DFT results

Q: What does DFT-r2SCAN give for TaNbOs8 (P2_1/m) (spin polarisation off)?
A: The density is 20.04 g/cm³, the cohesive energy per atom is 7.93 eV/atom and the electronic density of states at the Fermi level N(E_F) is 0.521 per eV per atom.

Task: estimate the DFT-r2SCAN result for Nb2CN (R-3m).
Answer: density 8.02 g/cm³, E_hull (compound itself excluded from the hull) 83 meV/atom, cohesive energy per atom 7.22 eV/atom and electronic density of states at the Fermi level N(E_F) 0.46 per eV per atom

Q: What does DFT-r2SCAN give for Tl2Sn2TaO5 (Pc)?
A: The density is 8.47 g/cm³, the E_hull (compound itself excluded from the hull) is 28 meV/atom, the cohesive energy per atom is 5.06 eV/atom and the electronic density of states at the Fermi level N(E_F) is 0.12 per eV per atom.

Task: estimate the DFT-r2SCAN result for PtGe3 (Im-3).
Answer: density 8.48 g/cm³, E_hull (compound itself excluded from the hull) 130 meV/atom, cohesive energy per atom 4.45 eV/atom and electronic density of states at the Fermi level N(E_F) 0.53 per eV per atom

Q: What does DFT-r2SCAN give for Mo9Ge (P2/m)?
A: The density is 10.05 g/cm³, the E_hull (compound itself excluded from the hull) is 50 meV/atom, the cohesive energy per atom is 5.47 eV/atom and the electronic density of states at the Fermi level N(E_F) is 0.45 per eV per atom.

Q: What does r²SCAN+rVV10 give for Ru2O5 (C2/m)?
A: The density is 6.04 g/cm³, the cohesive energy per atom is 4.92 eV/atom and the electronic density of states at the Fermi level N(E_F) is 0.335 per eV per atom.

Task: estimate the r²SCAN+U result for CdNiO2 (R-3m).
Answer: density 7.66 g/cm³ and E_hull (compound itself excluded from the hull) 68 meV/atom

Task: estimate the DFT-r2SCAN result for BaLa5Ga3 (P1).
Answer: density 5.69 g/cm³, E_hull (compound itself excluded from the hull) 22 meV/atom and electronic density of states at the Fermi level N(E_F) 0.76 per eV per atom

Task: estimate the DFT-r2SCAN result for KMnC4Sb (Immm).
Answer: density 3.42 g/cm³, E_hull (compound itself excluded from the hull) 14 meV/atom, cohesive energy per atom 5.52 eV/atom and electronic density of states at the Fermi level N(E_F) 0.11 per eV per atom

Q: What does r²SCAN+U+rVV10 give for Co5TeO7 (P2_1)?
A: The density is 5.39 g/cm³ and the E_hull (compound itself excluded from the hull) is 56 meV/atom.

Q: What does DFT-r2SCAN give for InSi6 (Cmmm)?
A: The density is 3.18 g/cm³, the E_hull (compound itself excluded from the hull) is 22 meV/atom, the cohesive energy per atom is 4.32 eV/atom and the electronic density of states at the Fermi level N(E_F) is 0.08 per eV per atom.

Q: What does DFT-r2SCAN give for Cu3Zn3In (P4/nmm)?
A: The density is 8.28 g/cm³, the E_hull (compound itself excluded from the hull) is 28 meV/atom, the cohesive energy per atom is 2.72 eV/atom and the electronic density of states at the Fermi level N(E_F) is 0.24 per eV per atom.

Task: estimate the DFT-r2SCAN result for TiCr3Al2 (P-3m1).
Answer: density 4.87 g/cm³, E_hull (compound itself excluded from the hull) 77 meV/atom, cohesive energy per atom 3.89 eV/atom and electronic density of states at the Fermi level N(E_F) 0.71 per eV per atom

Task: estimate the r²SCAN+U result for CuPtO2 (I4_122).
Answer: density 10.19 g/cm³

Task: estimate the DFT-r2SCAN result for GaB (P1).
Answer: density 4.92 g/cm³, E_hull (compound itself excluded from the hull) 66 meV/atom, cohesive energy per atom 4.45 eV/atom and electronic density of states at the Fermi level N(E_F) 0.14 per eV per atom

Q: What does r²SCAN+rVV10 give for Na2ZnSn (P6_3/mmc)?
A: The density is 3.90 g/cm³, the E_hull (compound itself excluded from the hull) is -12 meV/atom, the cohesive energy per atom is 2.08 eV/atom and the electronic density of states at the Fermi level N(E_F) is 0.08 per eV per atom.